First-principles data

a Cu₂HfGa(10-12) slab (P6₃/mmc, #194) was studied in PBEsol, where its surface energy equals 2.08 J/m2.
a Ho₃S₄(1 1 1) slab (Cmmm, #65) was studied in r2SCAN, where its surface energy equals 0.79 J/m2.
a Ga₈O₅(BO₄)(BO₃)₃(1 0 0) slab (Cm, #8) was studied in r2SCAN (remark: may be polar), where its surface energy equals 0.92 J/m2.
The (21-30) surface of calciotantite (CaTa₄O₁₁) was studied in r2SCAN, where its surface energy equals 1.26 J/m2.
a SnS₂O₆F₂(1 1 0) slab (P2₁/c, #14) was studied in r2SCAN, where its surface energy equals 0.16 J/m2.
a MgBeSn₂P₄(1 1 0) slab (I-4, #82) was studied in r2SCAN+rVV10, where its surface energy equals 0.99 J/m2.
Within r2SCAN, a Rh₄ZnSi₂(4 0 1) slab (C2/m, #12) is found to have a surface energy of 1.66 J/m2.
Within r2SCAN+rVV10, a Cd₃BeS₄(1 1 0) slab (I-42m, #121) is found to have a surface energy of 0.63 J/m2.
Within r2SCAN+U, a TlMoF₄(1 0 0) slab (C2/c, #15) (remark: may be polar) is found to have a surface energy of 1.07 J/m2.
Within r2SCAN, a hcp nickel(0001) slab is found to have a surface energy of 2.04 J/m2. When Ni (Fm-3m) is measured, the mean surface energy is 2.3 J/m².
Within r2SCAN, an Y₃Mg₅(2 2 1) slab (Cmmm, #65) is found to have a surface energy of 0.97 J/m2.
a NbVC(01-13) slab (P3m1, #156) was studied in r2SCAN, where its surface energy equals 2.77 J/m2.